Computed values

- Si₃C₅, sheet: r2SCAN (remark: doubtful) ionization potential (IP) 4.98 eV
- BiAsSe₂Te, sheet: RPBE (remark: doubtful) ionization potential (IP) 5.58 eV
- CdMnCl₄, sheet: r2SCAN ionization potential (IP) 6.76 eV
- NaSbSeTe, sheet, +1.2% uniaxial strain along a shortest lattice vector: PBEsol ionization potential (IP) 4.86 eV